Computed values

| compound | space group | case | method | remark | result |
|---|---|---|---|---|---|
| oxygen vacancy in amorphous InGaZnO<sub>4</sub> (cooling rate 270 K/ps) | - | - | HSE06 (relaxed in HSE06) | a learned potential made the glass; probably too shallow; leaves out levels buried in the valence band; some of its traps are shallow in r2SCAN, and may ionise in a larger cell | standard deviation over sites of the filled Kohn-Sham defect level (charge 0) 0.37 eV |
| reaction Ru(MeCp)2(g) + 24 O3(g) → Ru(s) + 12 CO2(g) + 7 H2(g) + 24 O2(g) | - | - | RPBE//rev-vdW-DF2 | this method missed its lab check, putting depositions too far uphill | electronic reaction energy -82.27 eV; reaction free energy with each gas at 1 bar (200 °C) -94.76 eV; reaction free energy with each gas at 1 bar (300 °C) -97.21 eV; reaction free energy with each gas at 1 bar (400 °C) -99.62 eV |
| β-Si<sub>3</sub>N<sub>4</sub> | P6<sub>3</sub>/m | V<sub>N</sub>–V<sub>Si</sub> complex, on N bonded to 3 Si at 1.74 Å on average, magnetization 1 μB per cell at charge 0 and 0 μB per cell at charge -1, not the lowest-energy form at charge 0 | HSE06 + one-dimensional multiphonon theory | from an extrapolated curve; near or past the s-wave limit, so it only shows fast capture; such values missed their lab check badly, and real capture can be far faster | direct multiphonon capture cross-section at 300 K (hole capture at charge -1) 3e-13 cm²; direct multiphonon capture cross-section at 150 K (hole capture at charge -1) 5.8e-13 cm²; direct multiphonon capture cross-section at 450 K (hole capture at charge -1) 2.2e-13 cm²; direct multiphonon capture coefficient at 300 K (hole capture at charge -1) 3.5e-06 cm³/s; activation energy of the capture cross-section near 300 K (hole capture at charge -1) -0.02 eV |
| α-cristobalite SiO<sub>2</sub>(101) surface with 4.9 single silanol groups per nm² | - | surface O atom (bonded to H and Si, and to Hf of the adsorbate; donating an H bond to N; level with the adsorbate-free surface's top heavy atom) beside the adsorbed product of the step O-Hf(C5H5)(NMe2)2* + O3 → O-Hf(NMe2)2(C5H5O3)* (earlier: HfCp(NMe2)3 binds at O-H and loses NMe2 as HNMe2), surface coverage 0.61 nm⁻² | HSE06 ΔSCF on r²SCAN+rVV10 geometries | its lab check passed, but had no case like this; the product may have lower forms | core-level O 1s binding energy (from the vacuum level of the adsorbate-free surface, calibrated to one measured line) 538.64 eV; core-level O 1s binding-energy shift (relative to the substrate's own line) 0.69 eV |
| amorphous Ga-Zn oxide (Ga:Zn = 5:1) | - | Zn atom (bonded to 4 O; to 5 O without the defect; 2.74 Å from the defect) at an O vacancy holding one H (charge -1; as H on metal; the missing O was bonded to 3 Ga; nearest metals Ga at 1.3 Å, Ga at 2.0 Å, Ga at 2.4 Å, Ga at 3.0 Å and Ga at 3.5 Å) | HSE06 on r²SCAN geometries | such values missed their lab check; a learned potential made the glass; metals trap two of the electrons, and in HSE06 such forms are almost never as stable as charge +1 | quadrupole coupling C_Q of ⁶⁷Zn -25.9 MHz |
| diamond cubic Si | Fd-3m | Au on Si's site next to interstitial Si, charge -1, C3v symmetry | HSE06 at r²SCAN's lattice | - | bond length Si-Au (at the defect, 64-site cell, one k-point) 2.326 Å |
| clean Mo(110) surface | - | C atom (bonded to H, 2 C and Co, and to 2 Mo of the surface) of intact adsorbed CoCp2, surface coverage 0.89 nm⁻² | r²SCAN ΔSCF on r²SCAN+rVV10 geometries | its lab check passed, but had no case like this; partly dissociated, with a bond stretched by over 18% | core-level C 1s binding energy (from the Fermi level, calibrated to one measured line) 284.85 eV |
| m-HfO<sub>2</sub> | - | C<sub>O</sub>–N<sub>O</sub> complex, charge +2, spin 1/2, on the O site with 3 Hf at a mean 2.08 Å and the O site with 3 Hf at a mean 2.08 Å, about C1 symmetry, nucleus: O with 4 Hf at 2.11 to 2.32 Å, 3.52 Å from the atom with the most spin | r²SCAN on HSE06 geometries | in a test radical the isotropic part was over 25% off the all-electron value | isotropic ¹⁷O hyperfine coupling a -6.87 MHz; axial ¹⁷O hyperfine coupling b (A∥ = a + 2b) -1.81 MHz |
| hydroxylated α-Al2O3(0001), with 15.3 bridging OH per nm² | - | surface Al atom (bonded to 5 O, and to F of the adsorbate; 1.3 Å below the adsorbate-free surface's top heavy atom) beside reacted PF5 (split into F4HOP (with OH from the slab, with no bond to the surface) and F (on Al)), coverage 0.73 per nm² | r²SCAN on r²SCAN+rVV10 geometries | other products may be lower | Bader charge of Al (ground state) 2.52 e; Bader charge of Al (with the core hole, counting its charge) 3.00 e |
| a-InGaZnO (In:Ga:Zn = 1:3:2) | - | H atom (neighbours Zn at 1.94 Å (which has 4 O), In at 2.17 Å (5 O); nearest O at 2.21 and 2.25 Å) with the most spin in its sphere at interstitial H (charge 0; as H on metal; nearest metals Zn at 1.9 Å, In at 2.2 Å, Ga at 2.2 Å, Ga at 3.1 Å and Ga at 3.3 Å) | LAK on r²SCAN geometries | a learned potential made the glass; the structure isn't a minimum in HSE06; this form is never the stable one in HSE06 | isotropic ¹H hyperfine coupling 1019 MHz; principal ¹H hyperfine value (smallest in size) 1015 MHz; principal ¹H hyperfine value (middle in size) 1020 MHz; principal ¹H hyperfine value (largest in size) 1022 MHz |